DFT results

crystal & case & functional & remark & work function of the bare surface [eV] \\
\hline
bare Mo(110) & ordered monolayer of the phosphonic acid C8H19O3P (R-PO(OH)2 → RPO3H* + ½ H2, R = octyl), 4.77 molecules per nm², 1 per cell & optB88-vdW on rev-vdW-DF2 geometries & not checked against measurements; noisy by about 0.05 eV & 4.85 \\
bare Cu(100) surface & ordered monolayer of the phosphonic acid C12H11O3P (R-PO(OH)2 → RPO3H* + ½ H2, R = biphenyl-4-yl), surface density 5.26 molecules per nm², 2 in each cell & r2SCAN+rVV10 on rev-vdW-DF2 geometries & not checked against measurements & 4.66 \\
bare Ru(0001) surface & ordered monolayer of the carboxylic acid C13H10O2 (R-COOH → RCOO* + ½ H2, R = biphenyl-4-yl), surface density 3.97 molecules per nm², 2 in each cell & optB88-vdW on rev-vdW-DF2 geometries & not checked against measurements; noisy by about 0.05 eV & 5.33 \\
bare Au(111) surface & ordered monolayer of the thiol C11H24S (R-SH → RS* + ½ H2, R = undecyl), surface density 4.58 molecules per nm², 1 in each cell & rev-vdW-DF2 & not checked against measurements; without the herringbone reconstruction & 5.44 \\
bare Ir(111) surface & ordered monolayer of the phosphonic acid C12H27O3P (R-PO(OH)2 → RPO3H* + ½ H2, R = dodecyl), surface density 5.24 molecules per nm², 1 in each cell & rev-vdW-DF2 & not checked against measurements & 5.79 \\
bare Ag(111) surface & ordered monolayer of the thiol C10H5F17S (R-SH → RS* + ½ H2, R = 1H,1H,2H,2H-perfluorodecyl), surface density 2.32 molecules per nm², 1 in each cell & optB88-vdW on rev-vdW-DF2 geometries & not checked against measurements; noisy by about 0.05 eV & 4.78 \\
bare W(110) surface & ordered monolayer of the thiol C12H26S (R-SH → RS* + ½ H2, R = dodecyl), surface density 4.04 molecules per nm², 2 in each cell & optB88-vdW on rev-vdW-DF2 geometries & not checked against measurements; noisy by about 0.05 eV & 5.07 \\
bare TiN(100) & ordered monolayer of the amine C8H19N (R-NH2 → RNH2*, R = octyl), 4.48 molecules per nm², 2 per cell & optB88-vdW on rev-vdW-DF2 geometries & not checked against measurements; noisy by about 0.05 eV & 3.18 \\
bare Rh(111) surface & ordered monolayer of the thiol C12H26S (R-SH → RS* + ½ H2, R = dodecyl), surface density 4.6 molecules per nm², 2 in each cell & optB88-vdW on rev-vdW-DF2 geometries & not checked against measurements; noisy by about 0.05 eV & 5.47 \\
bare Co(0001) & ordered monolayer of the sulfonic acid C8H18O3S (R-SO3H → RSO3* + ½ H2, R = octyl), 3.81 molecules per nm², 1 per cell & optB88-vdW on rev-vdW-DF2 geometries & not checked against measurements; noisy by about 0.05 eV & 5.23 \\